DFT results

[PBEsol] WCu (P4/mmm), -3% biaxial strain in the (001) plane, other dimensions held: avg. NN distance r_NN = 2.540 angstrom, shortest bond length from Cu to its first coordination sphere = 2.540 angstrom, longest Cu bond length in the first coordination shell = 2.675 angstrom
[rigid-ion Morse (force field)] SnSiO4 (P2), at 1.5 GPa: cell volume per atom = 13.9 A^3/atom
[SevenNet-0 (machine-learned potential)] PtNiGeSi (Pmn21, #31): cell volume per atom = 14.5 A^3/atom
[PBEsol] sodium arsenide (P63/mmc, #194), lattice parameters set to Na3Sb values: avg. NN distance r_NN = 3.085 angstrom, average nearest-neighbor distance at the 11-coordinate As site = 3.298 angstrom